Relaxed structures from a DFT study of the aqueous equilibrium [Hf(OH)2(H2O)6]²⁺ + C2H4O3 ⇌ [Hf(C2H2O3)(H2O)6]²⁺ + 2 H2O; ligand, in any protonation state: glycolate

They can include metastable forms and fragments. Learned potentials proposed many of the starting structures.

A dissolved species (2 C, 14 H, 1 Hf and 9 O atoms, charge +2, singlet), relaxed in B3LYP-D4 in a continuum of water:
26
pbc="F F F"
Hf 0.152 -0.098 -0.101
O -0.3 0.18 1.827
C -1.225 1.135 2.266
C -1.691 1.975 1.081
O -1.182 1.587 -0.054
O -2.474 2.918 1.199
H -2.113 0.659 2.721
H -0.785 1.805 3.026
O -1.884 -1.003 -0.494
O 0.119 -2.327 0.402
O -0.318 0.555 -2.266
O 1.601 -1.209 -1.544
O 2.146 -0.438 0.998
O 1.531 1.627 -0.468
H -2.545 -0.425 -0.909
H -1.954 -1.869 -0.931
H -0.512 -2.603 1.089
H 0.959 -2.769 0.609
H -0.391 -0.138 -2.944
H -1.108 1.114 -2.354
H 1.996 -0.705 -2.275
H 1.332 -2.065 -1.916
H 2.061 -0.574 1.956
H 2.749 -1.124 0.664
H 1.342 2.272 -1.169
H 2.495 1.52 -0.412

A dissolved species (2 C, 14 H, 1 Hf and 9 O atoms, charge +2, singlet), relaxed in B3LYP-D4 in a continuum of water:
26
pbc="F F F"
Hf 0.327 -0.226 -0.117
O -1.132 1.461 -0.601
C -2.511 1.178 -0.846
C -2.748 -0.268 -0.446
O -1.677 -0.918 -0.106
O -3.877 -0.75 -0.461
H -2.748 1.301 -1.914
H -3.153 1.843 -0.249
O 0.674 -0.187 -2.08
O 2.414 -0.667 0.656
O 1.513 1.721 -0.327
O -0.009 0.959 1.802
O 0.625 -2.38 -0.813
O 0.16 -1.747 1.668
H -0.821 2.251 -1.073
H 0.615 0.635 -2.587
H 2.72 -1.588 0.718
H 3.161 -0.144 0.321
H 2.153 1.782 -1.057
H 1.929 2.13 0.45
H -0.137 1.922 1.781
H 0.49 0.754 2.61
H 1.156 -2.508 -1.615
H 0.893 -3.054 -0.167
H -0.743 -1.871 2.002
H 0.727 -1.628 2.448

A dissolved species (2 C, 16 H, 1 Hf and 10 O atoms, charge +2, singlet), relaxed in B3LYP-D4 in a continuum of water:
29
pbc="F F F"
Hf 0.347 0.701 -0.504
O -0.847 -2.093 1.525
C -1.047 -1.358 2.729
C -0.471 0.049 2.644
O 0.031 0.437 1.521
O -0.509 0.756 3.652
H -2.123 -1.26 2.952
H -0.564 -1.866 3.578
O 0.84 2.629 -0.713
O -0.766 1.204 -2.456
O -1.285 -0.861 -0.829
O 2.481 0.939 0.279
O 1.66 0.111 -2.261
O -1.669 1.751 0.017
O 1.331 -1.4 0.015
H -1.143 -3.008 1.656
H 0.18 3.288 -0.968
H -1.221 0.525 -2.981
H -0.307 1.784 -3.087
H -1.345 -1.409 -0.004
H -1.141 -1.486 -1.558
H 3.012 1.665 -0.087
H 3.043 0.148 0.317
H 2.512 -0.332 -2.114
H 1.267 -0.285 -3.057
H -2.277 1.259 0.593
H -2.184 1.984 -0.774
H 1.462 -2.01 -0.729
H 0.73 -1.863 0.644

A dissolved species (2 C, 12 H, 1 Hf and 8 O atoms, charge +2, singlet), relaxed in B3LYP-D4 in a continuum of water:
23
pbc="F F F"
Hf -0.348 -0.348 -0.163
O 1.684 0.545 -0.324
C 2.753 0.196 0.562
C 2.168 -0.761 1.585
O 0.912 -1.042 1.4
O 2.854 -1.211 2.496
H 3.563 -0.3 0.006
H 3.142 1.094 1.063
O -2.526 -0.242 -0.835
O -0.891 1.563 0.884
O -1.634 -1.294 1.38
O -0.262 1.03 -1.958
O -0.125 -1.845 -1.335
H -2.701 -0.553 -1.74
H -0.133 -2.509 -2.031
H -1.78 1.741 1.235
H -0.748 1.87 -1.897
H -2.602 -1.219 1.397
H 1.965 1.074 -1.089
H -2.974 0.617 -0.753
H -0.498 2.42 0.647
H -0.506 0.632 -2.811
H -1.314 -1.459 2.283

A dissolved species with 12 outer waters (2 C, 38 H, 1 Hf and 21 O atoms, charge +2, singlet), relaxed in B3LYP-D4 in a continuum of water:
62
pbc="F F F"
Hf -0.418 0.556 -0.045
O -1.001 0.873 1.894
C -2.015 1.768 2.257
C -2.645 2.355 1.006
O -2.169 1.869 -0.092
O -3.531 3.22 1.043
H -2.809 1.27 2.843
H -1.624 2.597 2.875
O -2.04 -0.886 -0.528
O 0.058 -1.441 1.007
O -0.986 0.971 -2.233
O 1.128 -0.412 -1.334
O 1.605 0.837 1.035
O 0.411 2.602 -0.446
H -2.827 -0.489 -0.989
H -1.802 -1.715 -1.029
H -0.655 -1.701 1.611
H 0.251 -2.242 0.437
H -0.713 0.366 -2.956
H -1.03 1.903 -2.549
H 0.86 -0.781 -2.213
H 1.892 -0.95 -0.987
H 1.965 0.093 1.54
H 2.345 1.216 0.504
H -0.079 3.136 -1.128
H 1.374 2.667 -0.65
O -1.313 -3.029 -1.963
H -1.947 -3.741 -2.135
H -0.578 -3.423 -1.432
O -3.484 4.507 -1.422
H -3.587 4.038 -0.558
H -4.225 4.199 -1.965
O 2.578 -2.339 2.2
H 2.892 -1.671 2.861
H 1.66 -2.065 2.014
O -1.089 3.674 -2.391
H -1.972 4.012 -2.081
H -0.759 4.307 -3.045
O 0.424 0.301 4.113
H -0.037 -0.438 4.536
H -0.075 0.469 3.27
O 0.8 -3.604 -0.393
H 1.651 -3.234 -0.701
H 1.054 -4.229 0.331
O 3.101 -1.97 -0.46
H 3.107 -2.062 0.525
H 4.018 -1.832 -0.739
O -0.089 -1.214 -3.587
H 0.288 -1.499 -4.432
H -0.575 -1.984 -3.206
O 1.842 -4.99 1.739
H 2.197 -4.148 2.102
H 1.243 -5.327 2.423
O 3.112 2.284 -0.677
H 3.466 1.887 -1.489
H 3.76 2.954 -0.407
O 3.08 -0.312 3.946
H 3.547 0.437 3.545
H 2.13 -0.03 3.994
O -4.104 0.519 -1.582
H -4.083 0.59 -2.549
H -3.58 1.282 -1.261

A dissolved species with 12 outer waters (2 C, 38 H, 1 Hf and 21 O atoms, charge +2, singlet), relaxed in B3LYP-D4 in a continuum of water:
62
pbc="F F F"
Hf -0.467 -0.16 0.945
O -1.369 -0.3 2.798
C -2.25 0.679 3.276
C -2.244 1.874 2.337
O -1.476 1.733 1.313
O -2.937 2.883 2.547
H -3.287 0.3 3.335
H -1.968 1.021 4.288
O -2.521 -0.5 0.06
O -0.865 -2.453 0.833
O -0.476 1.025 -0.989
O 1.052 -1.126 -0.384
O 1.095 -1.147 2.338
O 1.191 1.271 1.307
H -2.893 0.303 -0.389
H -2.565 -1.226 -0.609
H -1.406 -2.763 1.615
H -0.025 -2.961 0.86
H -0.006 0.763 -1.821
H -1.341 1.422 -1.248
H 1.928 -0.662 -0.436
H 0.837 -1.545 -1.256
H 0.726 -1.211 3.233
H 1.396 -2.06 2.084
H 1.044 2.22 1
H 2.068 0.98 0.966
O -2.151 -2.664 -1.593
H -1.74 -2.965 -0.754
H -2.817 -3.329 -1.825
O 1.738 -3.519 1.292
H 2.583 -3.279 0.843
H 1.936 -4.287 1.849
O -3.552 4.023 0.127
H -3.289 3.712 1.03
H -2.925 4.73 -0.089
O -3.064 1.779 -1.306
H -3.277 2.627 -0.83
H -3.564 1.79 -2.136
O 4.096 -2.545 0.129
H 4.271 -2.922 -0.749
H 4.874 -2.789 0.656
O 3.148 1.485 -2.484
H 2.364 1.023 -2.873
H 3.817 1.508 -3.185
O -2.259 -2.809 3.058
H -1.803 -3.314 3.748
H -1.952 -1.87 3.164
O 0.687 3.723 0.533
H -0.263 3.592 0.382
H 1.096 3.819 -0.366
O 2.008 3.934 -1.839
H 2.43 3.08 -2.096
H 1.464 4.185 -2.601
O 0.296 -2.223 -2.735
H 0.723 -3.029 -3.062
H -0.629 -2.471 -2.493
O 0.79 0.375 -3.293
H 0.63 -0.599 -3.3
H 0.38 0.727 -4.097
O 3.352 0.186 -0.088
H 3.864 -0.648 -0.052
H 3.495 0.605 -0.969

A dissolved species with 12 outer waters (2 C, 38 H, 1 Hf and 21 O atoms, charge +2, singlet), relaxed in B3LYP-D4 in a continuum of water:
62
pbc="F F F"
Hf -0.749 0.088 -0.212
O -2.207 1.476 -1.307
C -3.392 0.955 -1.893
C -3.503 -0.504 -1.507
O -2.514 -0.961 -0.821
O -4.483 -1.182 -1.842
H -3.351 1.031 -2.991
H -4.282 1.498 -1.535
O 0.187 0.023 -1.997
O 1.106 0.024 1.058
O 0.16 2.161 -0.345
O -1.689 1.31 1.456
O 0.032 -2.099 -0.427
O -1.477 -1.255 1.602
H -1.834 2.224 -1.875
H 0.377 0.815 -2.536
H 1.064 -0.627 1.819
H 1.936 -0.179 0.538
H 1.108 2.2 -0.641
H 0.075 2.78 0.416
H -1.286 2.155 1.792
H -1.935 0.769 2.223
H 0.562 -2.309 -1.224
H -0.649 -2.809 -0.292
H -1.783 -2.149 1.317
H -0.778 -1.42 2.279
O 1.989 0.039 4.894
H 2.907 -0.15 5.143
H 2.042 0.796 4.265
O 2.698 2.183 -1.252
H 3.328 2.836 -0.911
H 3.046 1.296 -0.993
O -0.24 3.449 2.019
H 0.559 3.13 2.505
H -0.441 4.346 2.325
O 3.251 -0.392 -0.475
H 4.087 -0.723 -0.114
H 2.982 -1.015 -1.195
O -4.267 -3.778 -0.936
H -4.255 -4.359 -1.712
H -4.363 -2.862 -1.298
O 1.863 -3.469 1.4
H 1.327 -2.979 0.743
H 2.782 -3.313 1.136
O -1.353 3.329 -2.926
H -1.267 4.198 -2.505
H -0.432 3.057 -3.161
O 1.892 2.011 2.908
H 1.685 1.386 2.177
H 2.757 2.388 2.685
O 0.769 -1.62 3.111
H 1.268 -1.156 3.829
H 1.307 -2.37 2.772
O 1.965 -1.856 -2.37
H 1.324 -1.09 -2.434
H 2.171 -2.133 -3.274
O 1.095 2.274 -3.473
H 1.508 2.201 -4.346
H 1.827 2.342 -2.818
O -1.94 -3.689 0.435
H -2.789 -3.784 -0.076
H -1.777 -4.538 0.87

A dissolved species with 12 outer waters (2 C, 38 H, 1 Hf and 21 O atoms, charge +2, singlet), relaxed in B3LYP-D4 in a continuum of water:
62
pbc="F F F"
Hf -0.625 -0.783 -1.107
O -1.403 1.057 -2.24
C -2.782 1.102 -2.589
C -3.333 -0.305 -2.469
O -2.467 -1.189 -2.103
O -4.521 -0.56 -2.687
H -2.915 1.465 -3.621
H -3.339 1.765 -1.908
O 0.59 -0.858 -2.757
O 0.878 -1.584 0.404
O 0.856 0.876 -0.688
O -1.666 0.486 0.404
O -0.408 -2.986 -1.782
O -1.78 -2.204 0.307
H -1.065 1.991 -2.053
H 0.787 -0.005 -3.17
H 0.881 -2.568 0.518
H 1.813 -1.31 0.169
H 1.777 0.536 -0.798
H 0.873 1.3 0.216
H -1.521 1.467 0.527
H -1.846 0.107 1.3
H 0.208 -3.052 -2.53
H -0.083 -3.616 -1.095
H -2.729 -2.338 0.042
H -1.812 -1.928 1.252
O 2.994 -2.104 -2.751
H 2.098 -1.679 -2.831
H 3.459 -1.878 -3.57
O 0.779 -0.479 2.993
H 1.399 -0.888 3.616
H 0.898 -0.955 2.14
O -1.873 -0.896 2.702
H -2.506 -0.869 3.434
H -0.969 -0.765 3.077
O 5.282 0.372 0.931
H 5.582 -0.189 1.665
H 6.089 0.577 0.43
O 3.823 2.607 1.796
H 4.056 3.347 1.215
H 4.369 1.852 1.479
O 1.168 1.964 1.751
H 2.123 2.223 1.772
H 1.085 1.171 2.328
O -4.436 -2.487 -0.277
H -4.602 -2.024 -1.12
H -4.724 -3.4 -0.434
O -0.757 3.526 -1.728
H -0.868 3.497 -0.743
H 0.176 3.742 -1.877
O -1.157 3.049 0.892
H -1.747 3.519 1.53
H -0.309 2.856 1.355
O 3.133 -0.575 -0.508
H 3.355 -1.106 -1.309
H 3.96 -0.316 -0.044
O 0.683 -4.289 0.362
H 0.123 -4.746 1.01
H 1.476 -4.841 0.263
O -2.883 4.337 2.589
H -2.535 5.168 2.95
H -3.11 3.81 3.372
